{"formula": "Co3Pd9Te8", "sg": "R32", "xc": "r2SCAN", "theoretical density [g cm⁻³]": 8.58, "energy relative to the most stable decomposition products [meV/atom]": 68, "atomization energy per atom [eV/atom]": 3.72, "total DOS at the Fermi energy [per eV per atom]": 0.44}
{"formula": "SrY3HfN5", "sg": "P2/m", "xc": "r2SCAN", "net magnetization [μ_B/atom]": 0.0}